Simulation summary

r2SCAN+rVV10 run on monoclinic (P21/c) HfO2 with Ca on 3.12% of the cation sites and Mo on 3.12% of the cation sites, stress-free, one quasi-random Hf30CaMoO64 cell (remark: not checked against measurements) finished: shortest axis of the pseudocubic unit cell = 5.093 Å, intermediate axis length of the pseudocubic unit cell = 5.189 Å, long-axis lattice parameter of the pseudocubic cell = 5.254 Å
RPBE + harmonic transition-state theory on rescaled rev-vdW-DF2 geometries and vibrations run on near-surface diffusion of atomic N into the Ru(10-11) slab, 10.6 at./nm² of adsorbed N (7 per simulation cell), surface-to-subsurface migration of the weakest-bound atom between its most stable sites, final depth up to 2.15 Å, others as surface spectators (remark: not checked against measurements; metastable, as a structure with two adatoms bonded lies lower; the highest saddle may be that of a move along the surface) finished: common logarithm of the first-order rate constant (s⁻¹) at 200 °C = -2.3, common logarithm of the first-order rate constant (s⁻¹) at 300 °C = 0.3, common logarithm of the first-order rate constant (s⁻¹) at 400 °C = 2.2
HSE06 ΔSCF on r2SCAN geometries run on amorphous In-Ga-Zn oxide (In:Ga:Zn = 5:1:6), In atom (neighbours O at 2.09, 2.11, 2.25 and 2.26 Å; H at 1.82 Å; nearest metal Zn at 2.86 Å; 1.82 Å from the defect) at an O vacancy with one H 2.4 Å away (charge -1; as H on metal; the missing O was bonded to 1 In and 2 Zn; the metals nearest to the vacant site are Zn at 1.5 Å, Zn at 1.6 Å, In at 2.4 Å, Zn at 2.8 Å and Zn at 2.9 Å) (remark: not checked against measurements; a learned potential made the glass; it may ionize in a larger cell; metals trap two of the electrons, and in HSE06 such forms are almost never as stable as charge +1; without the cell's charged background, about 0.2 eV higher per unit of positive charge) finished: XPS chemical shift ΔEb of the In 3d level relative to its mean in the defect-free film = 0.08 eV
r²SCAN run on TiN (titanium nitride) (space group Fm-3m, #225), indium diffusing interstitially finished: net atomic charge of In from Bader analysis, lowest-energy state = 1.71 e, m_In, lowest-energy state = 0 Bohr magnetons, ΔV_rel (ground state) = 27.9 Å3, shortest In–N interatomic distance in the most stable configuration = 2.19 Å
PBE0-D3(BJ)/SMD//B3LYP-D4 run on aqueous oxidation of the Ge-H bond of GeH2(SiH3)-H (a SiGe cluster model) by H2O2 with NH3, +3 explicit H2O, [preassociated etchant] = 1 M, one-step oxidation (remark: this method missed its lab check; the change with temperature is unreliable; B3LYP-D4 and ωB97M-V disagree, so the saddle may be misplaced; ωB97M-V's barriers for Ge and SiGe are far above those from measured etch rates) finished: log10 k (Eyring, per bond, k in s⁻¹, 80 °C, 1 M preassociated etchant) = -8.1
HSE06 on r2SCAN geometries run on non-crystalline Ga-Zn oxide of metal composition Ga:Zn = 1:2, Zn atom (bonded to 4 O; 3.33 Å from the defect) at interstitial H (charge +1; as a hydroxyl; nearest metals Zn at 2.3 Å, Zn at 2.4 Å, Ga at 2.6 Å, Zn at 2.7 Å and Zn at 3.1 Å) (remark: such values missed their lab check; a learned potential made the glass; includes a lasting rearrangement of the glass) finished: nuclear quadrupole coupling constant C_Q of ⁶⁷Zn = -19.2 MHz
LAK on r2SCAN geometries run on amorphous In-Ga-Zn oxide (In:Ga:Zn = 3:1:2), O atom (bonded to 3 In and 1 Ga; 3.72 Å from the defect) at an O vacancy holding two H (charge +2; as one H on metal and a hydroxyl; the missing O was bonded to 1 In and 2 Zn; nearest metals Zn at 1.9 Å, Zn at 2.0 Å, In at 2.1 Å, In at 3.3 Å and Ga at 3.4 Å) (remark: such values missed their lab check; a learned potential made the glass) finished: ¹⁷O quadrupolar coupling constant C_Q = 1.53 MHz
harmonic transition-state theory on rev-vdW-DF2 run on Mo(C6H6)2* → Mo(C6H6)* + C6H6* on NH-precovered Mo(321) (10.8 NH/nm²), supercell area of 1.67 nm² (remark: this method missed its lab check on clean surfaces' barriers; an adsorbed state may be short-lived; it may split as it lands; a lower path may have been missed; may be too fast, as any rise to the separated fragments isn't counted) finished: log10(kf/s⁻¹) at 200 °C = 0.7, log10(kf/s⁻¹) at 300 °C = 2.7, log10(kf/s⁻¹) at 400 °C = 4.1
DD-RSH-CAM run on tetragonal PbTiO3 (space group P4mm), Fe on Pb's site (remark: less sure for a partly filled d or f shell; this method missed its lab check) finished: (+/0) defect level above the top of the valence band = 1.61 eV, (+/0) defect level below the bottom of the conduction band = 2.25 eV, (0/2-) defect level above the top of the valence band = 2.99 eV, (0/2-) defect level below the bottom of the conduction band = 0.87 eV
RPBE on rescaled r2SCAN geometries run on Ti2AlC (space group P63/mmc, #194), N trapped at a vacancy of Al, N with 2 Al and 2 Ti neighbors, incl. Al vacancy formation, μ_N from NH3 with H2 as product, μ_Al from pure Al (remark: not checked against measurements) finished: energy of solution ΔE_sol (ZPE not included) = 2.60 eV, ZPE-corrected solution energy (ZPE from r2SCAN) = 2.18 eV
r2SCAN with HSE06 band edges run on α-quartz GeO2 (space group P3121), interstitial Fe (remark: a lower state may be missing; less sure for a partly filled d or f shell; the host's gap may be too narrow) finished: (2+/+) defect level above the top of the valence band = 3.99 eV, (2+/+) defect level below the bottom of the conduction band = 1.49 eV, (+/-) defect level above the top of the valence band = 4.63 eV, (+/-) defect level below the bottom of the conduction band = 0.85 eV
HSE06 (relaxed in HSE06) run on F_O defect in a-In-Ga-Zn-O with a cation ratio of In:Ga:Zn = 3:2:1, where the host O had bonds of 1.82 Å to Ga, 1.88 Å to Zn and 2.14 Å to In (remark: a learned potential made the glass; not checked against measurements; one site in one model) finished: Fermi level, counted upwards from the conduction band minimum, at which the ion takes two electrons and parts into a neutral O vacancy and a distant ion (charge +1) = 0.49 eV
r²SCAN run on amorphous In-Ga-Zn oxide (In:Ga:Zn = 5:1:3), In atom (bonded to 6 O; 3.67 Å from the defect) at an O vacancy (charge 0; the missing O was bonded to 1 In, 1 Ga and 1 Zn; nearest metals Ga at 1.4 Å, Zn at 1.6 Å, In at 2.1 Å, Zn at 3.3 Å and Zn at 3.4 Å) (remark: not checked against measurements; a learned potential made the glass; with the core hole its sign may differ) finished: In 1s binding energy shift in the initial-state approximation, relative to the In mean in the pristine film = -0.52 eV, initial-state In 1s core-level binding energy shift relative to the same atom in the defect-free structure = -0.05 eV
r2SCAN+rVV10 run on single Si adatom on the bare W termination of WC(0001) (remark: this method missed its lab check on barriers) finished: hopping barrier along the easiest diffusion direction = 0.381 eV
r2SCAN-D4//rev-vdW-DF2 run on solid Hf(C6H10NO)2(NEt2)2 (C6H10NO has SMILES CN=C(C)C=C(C)[O-]), molecular crystal, space group C2/c, Z = 2 in the primitive cell, hypothetical structure based on the Zr analogue (remark: the same calculation in rev-vdW-DF2 missed its lab check on differences between like compounds) finished: molar sublimation enthalpy Δ_subH_m(298 K) = 116.9 kJ/mol
one-shot HSE06 on r2SCAN+rVV10 orbitals and geometries run on isolated slab with 5 metal-atom layers built from bulk non-polar Pbcn ZrO2 in the (111) orientation, orientation given for a 5.0 × 5.6 × 5.2 Å bulk cell, each surface with 2 NH in place of 2 O per 48 Å² (remark: not checked against measurements; the Pbcn crystal isn't quite a minimum; it may have no barrier to the lower form; sensitive to the arrangement of H; only metastable; the k-mesh can miss a band edge) finished: average electron affinity (EA) of the top and bottom surfaces = 1.49 eV, theoretical VBM–CBM gap (counting any surface states) = 4.95 eV
r²SCAN run on TiO2 (space group I41/amd), anatase structure, in shear on (010) along [100], other stresses relaxed (remark: past the first instability in r2SCAN) finished: relative volume change at 38.5% shear strain = 1.1 %, relative volume change at 42% shear strain = 2.0 %
HSE06 on r2SCAN geometries run on amorphous In-Ga oxide (In:Ga = 2:1), O atom (bonded to 2 In and 1 Ga at 1.84 to 2.08 Å), defect-free, quenched sample 6 (remark: such values missed their lab check; a learned potential made the glass) finished: ¹⁷O quadrupolar coupling constant C_Q = 5.45 MHz
LAK on r2SCAN geometries run on amorphous In-Ga-Zn oxide (In:Ga:Zn = 1:3:6), O atom (bonded to 1 In, 1 Ga and 1 Zn; 2.87 Å from the defect) at an O vacancy (charge 0; the missing O was bonded to 1 Ga and 3 Zn; nearest metals Ga at 1.6 Å, Zn at 1.7 Å, Zn at 1.8 Å, Zn at 2.7 Å and Zn at 3.0 Å) (remark: such values missed their lab check; a learned potential made the glass) finished: ¹⁷O quadrupolar coupling constant C_Q = 3.94 MHz
r2SCAN+rVV10 run on clean (111) surface of rhodium, band of the Si-Cl stretch of Cl bonded to Rh and Si (one mode per cell) at the reacting site before the step SiH2Cl* → SiH2* + Cl* (earlier: SiH2Cl2 dissociates at its bond to Cl), 1.0 nm² surface cell (remark: not checked against measurements) finished: infrared intensity I⊥ (per cell, field perpendicular to the surface plane) = 1.8 km/mol
HSE06-D3(BJ)//r2SCAN+rVV10 run on Si(111) with one F bonded to every outermost Si atom, etch step (*Si)SiF3 + Cl(g) → *Si• + SiClF3(g) (Cl• breaking the last Si-Si back bond; once the site has reacted with 2 F2), 1.15 nm² supercell (remark: not checked against measurements; an adsorbed atom starts beneath the surface; its electronic state is in doubt) finished: E_des(product) = 0.38 eV
PBEsol ΔSCF on r2SCAN+rVV10 geometries run on hydroxylated α-Al2O3(0001), with 15.3 bridging OH per nm², N atom (in a molecule with no bond to the surface; bonded to 2 C and Si; accepting an H bond from O) of intact adsorbed SiMe3(NMe2), coverage 0.73 per nm² (remark: its lab check passed, but had no case like this) finished: N 1s binding energy (referenced to the vacuum level of the adsorbate-free surface, calibrated to one measured line) = 403.36 eV
r2SCAN+rVV10 run on germanium (100) surface in the 2×1 reconstruction with one hydrogen atom at each end of every dimer, etch step (*Ge)2(*GeH)Ge• + PF5(g) → (*Ge)2(*GeH)GeF + PF4(g) (the dangling bond taking F from PF5), cell area 1.28 nm² (remark: this method missed its lab check on barriers; a state is metallic, and so sensitive to the k-mesh; other bonds change too; semilocal DFT tends to lower or remove radicals' barriers) finished: activation energy Ea with respect to the adsorbed reactant state = 0.78 eV, energy of the transition state with respect to the infinitely separated reactants = 0.32 eV, activation energy of the reverse reaction starting from the adsorbed products = 0.34 eV, overall Ea (max. rise from any state to a later one, incl. desorption) = 1.19 eV
r2SCAN+rVV10 run on wurtzite BeO with 33.3% Zn on the cation sublattice, σ = 0, Be32Zn16O48 SQS (one configuration), homogeneous P reversal, wurtzite → h-BN-like → inverted wurtzite (remark: this method missed its lab check; real films switch at far lower fields) finished: intrinsic Ec from the steepest slope of the path (forward) = 36.9 MV/cm, Ec,int from the path's maximum slope, backward direction = 37.0 MV/cm
rev-vdW-DF2//r2SCAN+rVV10 run on amorphous Si2N2O surface bearing 1.7 NH2 groups, 3.4 OH groups and 3.4 NH groups per square nanometer, etch step (*NH)(*O)Si(OH)2 + H2O(g) + H2O(g) → (*NH)Si(OH)3 + *OH + H2O(g) (H2O breaking the Si-O back bond, with a second H2O as the proton's relay; once the site has reacted with 1 H2O), four-coordinate Si site, Si-O = 1.62/1.63/1.66 Å and Si-N = 1.71 Å in the initial state, 1.66 Å bond dissociates, 1.18 nm² periodic cell (remark: r2SCAN+rVV10 missed its lab check on barriers; a higher saddle may lie on the way; its edge-sharing tetrahedra may be unusually reactive; one patch of a glass that a learned potential made; one site of one small amorphous model; the saddle covers only a later part of the step; the surface is metastable, as it has a lower form) finished: activation energy Ea with respect to the adsorbed reactant state = 2.25 eV, energy of the transition state with respect to the infinitely separated reactants = 0.75 eV
vdW-DF2 run on F2 on an otherwise clean Al(111) surface, coverage 0.91 per nm², reacted: split into 2 × F (on Al), 1 F-F bond opened (remark: the same calculation in r2SCAN+rVV10 missed its lab check) finished: reactive adsorption energy E_ads vs. gas-phase adsorbate (more negative = stronger binding) = -8.80 eV
HISS run on O vacancy with added 2 H near the interface of amorphous Al2O3 on ZnO(11-20), 0.5 Å into the a-Al2O3 from interface 1 (remark: one site in one model; the passivant doesn't stay bonded at the defect; the same calculation in HSE06 missed its lab check) finished: +4/+2 trap level above the ZnO valence band edge = 1.62 eV
r2SCAN+rVV10 run on polar orthorhombic (Pca21) HfO2 with Gd on 12.5% of the cation sites and compensating vacancies on 3.12% of the O sites, in-plane lattice fixed to the polar phase's (111) plane at +2% biaxial strain, most stable orientation of this phase, one Hf28Gd4O62 special quasirandom structure finished: effective number of nearest neighbors of Gd = 6.7, average bond length of Gd = 2.329 Å, effective number of nearest neighbors of Hf = 6.4, average bond length of Hf = 2.131 Å, effective number of nearest neighbors of O = 3.3, average bond length of O = 2.147 Å
HSE run on zinc substituting for hafnium near the interface of amorphous HfO2 on amorphous InGaZnO4, distance to interface 2 = 5.5 Å, in a-HfO2, O coordination number 7 (remark: one site in one model; a metastable level; this method missed its lab check; includes rebonding) finished: vertical trap level ET − EV(a-InGaZnO4) for charge -1 → -2 = 3.20 eV, E_rel (q: -1 → -2, after the vertical transition) = 1.86 eV, mass-weighted displacement ΔQ between charge states -1 and -2 = 13.6 amu^½ Å
rev-vdW-DF2 run on a-Si3N4 surface model with NH2 and NH terminations (areal densities of 4.3 and 4.3 nm⁻², respectively), band of the bend of NH bonded to Hf and Si (one mode per cell) at the reacting site after the step N-H* + Hf(NMe2)4 → N-Hf(NMe2)3* + HNMe2, 1.2 nm² surface cell (remark: such values missed their lab check in r2SCAN+rVV10; one small patch, and a learned potential made the glass; the product may have lower forms) finished: vibrational frequency in the harmonic approximation = 1038 cm⁻¹
r²SCAN run on wurtzite gallium nitride (space group P63mc, #186), iron on the gallium site complexed with a nitrogen interstitial (Fe_Ga–N_i), charge 0, Cs symmetry, local vibrational mode: the 3rd highest of 4, in a phonon gap finished: squared amplitude of the normalized mass-weighted eigenvector on one N atom at a distance of 1.32 Å from the defect N = 0.44, fraction of the mode's kinetic energy localized on the defect's N atom = 0.26, squared amplitude of the normalized mass-weighted eigenvector on a Fe atom 1.76 Å from the defect N = 0.09, squared amplitude of the normalized mass-weighted eigenvector on a Ga atom 1.86 Å from the defect N = 0.02, tilt of the defect N atom's oscillation direction away from the c-axis = 54 deg
rev-vdW-DF2//r2SCAN+rVV10 run on H-terminated Si0.5Ge0.5(100)-(2×1) with one H per dimer atom, etch step (*Si)GeH3 → *SiH + GeH2(g) (GeH2 leaving; once the site has reacted with 2 H2), 1.22 nm² cell, at the germanium atom that initially has bonds of 1.53, 1.53 and 1.54 Å to hydrogen and 2.40 Å to silicon and loses the 1.53 and 2.40 Å bonds (remark: r2SCAN+rVV10 missed its lab check on desorption; may include the relief of strain in an etched pit; one random arrangement of the alloy) finished: reaction energy (products separated) = 1.78 eV